Computed values

formula	space group	system	functional	remark	E_form [eV]
tetragonal YPaO4	I41/amd	neutral missing Pa atom (v_Pa), 24 atoms per supercell, pure elements as reference	MACE-MPA-0 (machine-learned potential)	-	20.13
trigonal PtSeTe	P3m1	neutral Te antisite on the Se site (Te_Se), 27 atoms per supercell, pure elements as reference	r²SCAN+D3(BJ)	-	0.11
orthorhombic BPS4	I222	neutral P antisite on the S site (P_S), biaxially strained by +2.4% in the (001) plane, supercell of 36 atoms, pure-element chemical potentials	rev-vdW-DF2	-	1.83
alpha-GaN	-	neutral missing N atom (v_N), N-rich limit, 36-atom supercell	PBE	-	3.57
Ge3Si7	Imm2	neutral Si-on-Ge antisite (site 1 of 2), 30-atom cell, Si-rich	PBEsol	-	0.01
cubic Li3Ag	Fm-3m	neutral Ag antisite on the Li site (Ag_Li) (next to 8 Li), Li-rich limit, 32-atom supercell	PBEsol	-	0.29
Li3Sb	Fm-3m	neutral Li vacancy (next to 8 Li), 64-atom cell, Li-rich	PBE+D3(BJ)	doubtful: it includes the strain energy of another functional's geometry	1.02
rhombohedral CoNiSi4	R-3m	neutral interstitial Co (Co_i), 24 atoms per supercell, pure elements as reference	PBE	doubtful: it includes the strain energy of another functional's geometry	0.50